DFT results

At the HISS level, O-vacancy defect in an a-In-Ga-O film composition of In:Ga = 2:1 (atomic) (30 potential electron traps sampled, Fermi level at the conduction band bottom) (remark: a learned potential made the glass; not checked against measurements) shows a site fraction with stable q = +2 of 60 % and a site fraction with stable q = 0 of 40 %.
At the HSE06 (relaxed in HSE06) level, an O vacancy holding two H in amorphous InGaZnO4 of low density (5.53 g/cm³) (7 sampled sites that can trap electrons, Fermi level at the conduction band minimum) (remark: a learned potential made the glass; not checked against measurements) shows a site fraction with stable q = +2 of 100 %.